First-principles data

(101) surface of α-cristobalite SiO$_2$ with 4.9 Q³ silanols/nm², band of the Si-O stretch of OH bonded to Si (mixed with the bend of OH bonded to Si; motion of the slab's own bonds; the lower in wavenumber of 2 such; 2 modes per cell) at the reacting site before the step O-SiMe3* + SiH(NMe2)3 → O-SiH(NMe2)2* + SiMe3(NMe2) (earlier: SiMe3(NMe2) binds at O-H and loses NMe2 as HNMe2), 1.6 nm² per periodic cell by r²SCAN+rVV10 (remark: such values missed their lab check in r2SCAN+rVV10) => intensity-weighted ⟨ν̃_harm⟩ 902 1/cm, harmonic wavenumber after deuteration (H → D) 852 1/cm
4H-CSi (P6$_3$mc, no. 186), defect pair of a F interstitial defect and P replacing Si, 4H polytype, charge 0, Cs symmetry, local vibrational mode: the 2nd highest of 2 found about its light atoms, mostly of atoms other than the defect's P and F, in a phonon gap by RPBE at r²SCAN's lattice (remark: its lab check passed, but had no case like this; further local modes may be missing) => harmonic frequency 669 1/cm
CuAu-I ordered InGaAs2 (P-4m2), Si on In's site next to Zn on Ga's site, In and Ga in alternate (001) planes (the real alloy is mostly random), charge 0, C1 symmetry, local vibrational mode: the highest of 3 by HSE06 at r²SCAN's lattice => harmonic vibrational frequency (64-site supercell, single k-point) 381 1/cm
clean W(110) surface, gain peak (mostly the C-O stretch of CO bonded to Mo; the higher in wavenumber of 2 such) in the infrared difference spectrum (after less before, reacting groups only, field normal to the surface, 20 cm-1 line width) of the step Mo(CO)6 → Mo(CO)5* + CO*, 1.1 nm² per periodic cell by r²SCAN+rVV10 (remark: such values missed their lab check in r2SCAN+rVV10; the product may have lower forms) => harmonic vibrational frequency 2102 1/cm
clean Ru(0001) surface, loss peak (mostly the symmetric N-H stretch of NH2 bonded to two Ru) in the infrared difference spectrum (after less before, reacting groups only, field normal to the surface, 20 cm-1 line width) of the step NH2* → NH* + H* (earlier: NH2 is adsorbed alone), 1.0 nm² per periodic cell by r²SCAN+rVV10 (remark: such values missed their lab check in r2SCAN+rVV10; the product may have lower forms) => harmonic vibrational frequency 3405 1/cm
Si(100)-(2×1):H,NH$_2$ (one of each per dimer, NH$_2$ at the same end of every dimer in a row), band of the antisymmetric C-H stretch of CH3 bonded to C (6 modes per cell) at the reacting site after the step N-H* + Hf(NEtMe)4 → N-Hf(NEtMe)3* + HNEtMe, 1.2 nm² per periodic cell by DFT (PBEsol) (remark: the product may have lower forms) => intensity-weighted ⟨ν̃_harm⟩ 3020 1/cm
amorphous InGaZnO$_4$ surface model (OH coverage = 6.9 nm⁻²), band of the rock of CH3 bonded to Al (the higher in wavenumber of 2 such; 2 modes per cell) at the reacting site before the step O-H* + O-AlMe2* → (O)2AlMe* + CH4 (earlier: AlMe3 monomer binds at O-H and loses Me as CH4), 1.2 nm² per periodic cell by DFT (PBEsol) (remark: such values missed their lab check in r2SCAN+rVV10; one small patch, and a learned potential made the glass) => intensity-weighted ⟨ν̃_harm⟩ 681 1/cm
anatase TiO$_2$(001) covered with terminal (on-top) OH at 4.7 per nm², band of the O-H stretch of hydrogen-bonded OH bonded to Ti (the lower in wavenumber of 2 such; 2 modes per cell), 1.3 nm² per periodic cell by DFT (PBEsol) (remark: such values missed their lab check in r2SCAN+rVV10; the real surface's full reconstruction is left out) => intensity-weighted ⟨ν̃_harm⟩ 2605 1/cm
alpha-CaF$_2$, defect pair of a H interstitial defect and a F interstitial, charge 0, C3v symmetry, local vibrational mode: the highest of 4, mainly a stretch of F-H by HSE06 at r²SCAN's lattice (remark: rough, as the stretch pulls hard on its neighbours) => harmonic frequency 2688 1/cm
zinc-blende TeZn, defect pair of a H interstitial defect and a H interstitial defect, charge 0, nearly D2d symmetry, local vibrational mode: the 2nd highest of 4, mainly a rattling of the whole H2 molecule, 2-fold degenerate by HSE06 at r²SCAN's lattice => harmonic vibrational frequency (64-site supercell, single k-point) 577 1/cm
diamond-cubic Ge (Fd$\bar{3}$m, no. 227), defect pair of substitutional Sb and substitutional P, at the measured lattice, charge 0, C3v symmetry, local vibrational mode: the only one, 2-fold degenerate by DFT (r2SCAN) => harmonic frequency 376 1/cm, harmonic vibrational frequency (64-site supercell, single k-point) 386 1/cm
zinc-blende SeZn, defect pair of a missing Se atom and Li replacing Zn, charge +1, C3v symmetry, local vibrational mode: the only one, 2-fold degenerate by HSE06 at r²SCAN's lattice (remark: the structure may be metastable in r2SCAN) => harmonic vibrational frequency (64-site supercell, single k-point) 423 1/cm
OH-covered monoclinic HfO$_2$($\bar{1}$11) (2.3 terminal OH nm⁻², 2.3 bridging OH nm⁻²), band of the Hf-N stretch of NH bonded to C and Hf (mixed with the skeletal bend at C bonded to two C and N; skeletal bend at Hf bonded to N and six O; the lower in wavenumber of 2 such; one mode per cell) at the reacting site after the step OH* + aniline → NHPh* + H2O, 1.3 nm² per periodic cell by DFT (PBEsol) (remark: such values missed their lab check in r2SCAN+rVV10; the product may have lower forms; less sure, as it couples to atoms that were held) => harmonic vibrational frequency 331 1/cm
Si$_{0.5}$Ge$_{0.5}$(100), dimers OH-terminated on Si and H-terminated on Ge, alternating sides along the row, band of the antisymmetric Si-C stretch of CH3 bonded to Si (mixed with the rock of CH3 bonded to Si; 2 modes per cell) at the reacting site after the step O-H* + SiMe3(NMe2) → O-SiMe3* + HNMe2, 1.2 nm² per periodic cell by DFT (PBEsol) (remark: one random arrangement of the alloy; the product may have lower forms) => intensity-weighted ⟨ν̃_harm⟩ 680 1/cm
wurtzite GaN (P6$_3$mc, no. 186), defect pair of In replacing Ga and B replacing Ga, charge 0, C1 symmetry, local vibrational mode: the 2nd highest of 7 found about its light atoms by RPBE at r²SCAN's lattice (remark: the defect has a further local mode, which wasn't calculated; may lie within the host's longitudinal optical band) => harmonic frequency 759 1/cm
clean AlN(10$\bar{1}$0), band of the C-H stretch of CH3 bonded to N (the 6th highest in wavenumber of 6 such; one mode per cell) at the reacting site after the step Hf(NMe2)4 → Hf(NMe2)3* + NMe2*, 0.9 nm² per periodic cell by rev-vdW-DF2 (remark: the product may have lower forms) => harmonic vibrational frequency 2470 1/cm
β-Si$_3$N$_4$(0001) covered with NH$_2$ (6.0 nm⁻²) and NH (6.0 nm⁻²), band of the rock of NH2 bonded to Si (6 modes per cell) at the reacting site before the step N-H* + HfBr4 → N-HfBr3* + HBr, 1.5 nm² per periodic cell by r²SCAN+rVV10 (remark: such values missed their lab check in r2SCAN+rVV10) => intensity-weighted ⟨ν̃_harm⟩ 880 1/cm, harmonic wavenumber after deuteration (H → D) 708 1/cm
zinc-blende InP (F-43m), B on In's site next to interstitial H, charge +1, C3v symmetry, local vibrational mode: the 2nd highest of 10, 2-fold degenerate by RPBE at r²SCAN's lattice => harmonic vibrational frequency (64-site supercell, single k-point) 663 1/cm
bare Co(0001), band of the bend of CH bonded to two C and Co (the 3rd highest in wavenumber of 3 such; 2 modes per cell) at the reacting site after the step aniline → NHPh* + H* (aniline dissociates at a bond to H), 0.8 nm² cell by rev-vdW-DF2 (remark: such values missed their lab check in r2SCAN+rVV10; the product may have lower forms) => intensity-weighted ⟨ν̃_harm⟩ 731 1/cm
hydroxyl-covered (0001) face of alpha-Al$_2$O$_3$ with 15.3 bridged OH groups/nm², band of the skeletal bend at CH bonded to two C and Ru (2 modes per cell) at the reacting site after the step Ru(chd)(CO)3 → Ru(chd)(CO)2* + CO (chd = 1,3-cyclohexadiene), 1.4 nm² per periodic cell by rev-vdW-DF2 (remark: such values missed their lab check in r2SCAN+rVV10; the product may have lower forms) => intensity-weighted ⟨ν̃_harm⟩ 585 1/cm
Mo(110), with half a layer of O in threefold hollows (2×1), band of the rock of NH2 bonded to two Mo (mixed with the twist of NH2 bonded to two Mo; the higher in wavenumber of 2 such; one mode per cell) at the reacting site after the step NH3 → NH2* + H* (NH3 dissociates at a bond to H), 1.1 nm² cell by DFT (PBEsol) (remark: such values missed their lab check in r2SCAN+rVV10; the product may have lower forms) => harmonic vibrational frequency 701 1/cm